Computed values

Within DFT (LDA), ZrMoN2 (space group P-3m1) (+1.5% biaxial strain in the (11-20) plane) is found to have a density of states within about 0.2 eV of the Fermi energy of 0.309 states/eV per atom.

Within PW91, Sr₂GaAl₂Ge (space group #25) (+1.5% biaxial strain in the (100) plane) is found to have a density of states within about 0.2 eV of the Fermi energy of 0.337 states/eV per atom.

Within WC, KNaBiNbO6 (space group Pmmm) (remark: doubtful) is found to have a density of states within about 0.2 eV of the Fermi energy of 0.103 states/eV per atom.

Within LDA (VWN), NbW3 (space group P4/mmm) is found to have a density of states within about 0.2 eV of the Fermi energy of 0.385 states/eV per atom and an average Fermi velocity of 8.079 10⁵ m/s.

Within DFT (r2SCAN), MgLa₆Al (space group #123) is found to have a density of states within about 0.2 eV of the Fermi energy of 1.259 states/eV per atom.

Within DFT (PBEsol), Ni3Ag3Sn2 (space group Pm) (+3.6% biaxial strain in the (001) plane) is found to have a density of states within about 0.2 eV of the Fermi energy of 0.478 states/eV per atom.

Within DFT (PBEsol), FeNi₂Ge (space group #123) (+2% biaxial strain in the (001) plane) (remark: not the ground state) is found to have a density of states within about 0.2 eV of the Fermi energy of 0.799 states/eV per atom, an average Fermi velocity of 2.096 10⁵ m/s, a spin polarization near EF of -59.43 %, a largest local magnetic moment (spin contribution) of 2.141 Bohr magnetons, a strain energy per atom of 8.108 meV per atom and a mean in-plane stress σ∥ (positive = tensile) of 5.518 GPa.

CoCu (space group #187) (-1% uniaxial strain along [11-20]) was studied in DFT (LDA), where its density of states within about 0.2 eV of the Fermi energy equals 1.026 states/eV per atom, its average Fermi velocity equals 3.165 10⁵ m/s, its spin polarization near EF equals -67.88 %, its largest local magnetic moment (spin contribution) equals 1.545 Bohr magnetons, its strain energy per atom equals 0.756 meV per atom and its uniaxial tensile stress (negative in compression) equals -2.592 GPa.

Within LAK, CaZrPd₄P₄ (space group #12) (+1% biaxial strain in the (100) plane, other dimensions held) is found to have a density of states within about 0.2 eV of the Fermi energy of 0.306 states/eV per atom.

W₂MoGe₂Si₄ (space group #8) (-4.5% uniaxial strain along [010]) was studied in rev-vdW-DF2, where its density of states within about 0.2 eV of the Fermi energy equals 0.212 states/eV per atom.

CoNiIn₂ (space group #123) was studied in DFT (LDA), where its density of states within about 0.2 eV of the Fermi energy equals 0.633 states/eV per atom, its average Fermi velocity equals 4.117 10⁵ m/s, its spin polarization near EF equals -2.99 % and its largest local magnetic moment (spin contribution) equals 0.428 Bohr magnetons.

Within DFT (r2SCAN), Hf₅TaC₄ (space group #164) (remark: doubtful: the k-mesh, or the interpolation on it, may be too coarse) is found to have a density of states within about 0.2 eV of the Fermi energy of 0.353 states/eV per atom.